Computed values

Compound  System  Theory  Remark  ¹¹⁵In NMR quadrupolar coupling parameter C_Q [MHz]
amorphous InGaZnO4 generated with a cooling rate of 3 K/ps  In atom (bonded to 5 O; 3.84 Å from the defect) at interstitial H (charge -1; as H on metal; nearest metals Zn at 1.7 Å, In at 1.8 Å, In at 2.8 Å, Ga at 3.3 Å and Zn at 3.5 Å)  LAK on r²SCAN geometries  such values missed their lab check, which had only other elements; a learned potential made the glass; usually not the lowest form at this charge  -271